DFT results

| formula | case | theory | remark | indium 3d core-level binding energy minus its mean value in the film without defects [eV] |
|---|---|---|---|---|
| non-crystalline In-Zn oxide of metal composition In:Zn = 2:1 | In atom (with a share of the trapped electrons; neighbours O at 2.08, 2.15, 2.19 and 2.35 Å; nearest metal In at 2.93 Å; 2.26 Å from the defect) at interstitial H (charge -1; as a hydroxyl; nearest metals Zn at 2.2 Å, In at 2.3 Å, In at 2.4 Å, In at 2.6 Å and Zn at 2.7 Å) | LAK ΔSCF on r2SCAN geometries | not checked against measurements; a learned potential made the glass; it may ionize in a larger cell; metals trap two of the electrons, and in HSE06 such forms are almost never as stable as charge +1; includes a lasting rearrangement of the glass; without the cell's charged background, about 0.2 eV higher per unit of positive charge | -0.71 |
| amorphous In-Ga oxide (In:Ga = 3:1) | In atom (with a share of the trapped electrons; neighbours O at 2.08, 2.11, 2.13 and 2.28 Å; nearest metal In at 2.94 Å; 1.83 Å from the defect) at an O vacancy (charge 0; the missing O was bonded to 3 In; nearest metals In at 1.6 Å, In at 1.8 Å, In at 2.3 Å, Ga at 3.6 Å and In at 3.8 Å) | LAK ΔSCF on r2SCAN geometries | not checked against measurements; a learned potential made the glass | -0.42 |